Computed values

| compound | symmetry | system | theory | result | experiment |
|---|---|---|---|---|---|
| LaCuAuGe2 | #119 | - | DFT-PBEsol | formation enthalpy -0.62 eV/atom | - |
| Ca2Ir4NiP3 | #115 | - | PBEsol+DMFT | largest long-lived d-shell local moment in the paramagnetic state 0.179 μB; maximum short-time (τ = 0) d-shell moment 1.033 μB | - |
| ilmenite-type ZnTiO3 | - | hafnium atom occupying a zinc lattice site, 25% Hf | r²SCANh | theoretical largest E_g near the Fermi energy 3.358 eV; theoretical energy gap between occupied and unoccupied states 0.843 eV; cell spin magnetic moment 2 μB; largest atomic spin magnetic moment 0.765 μB | undoped ZnTiO3 (R-3): band gap = 3.06 eV |
| YAgSnTe3 | #11 | neutral yttrium-on-silver antisite, 24-atom cell | vdW-DF-cx | theoretical largest E_g near the Fermi energy 0.448 eV; theoretical energy gap between occupied and unoccupied states 0.000 eV | - |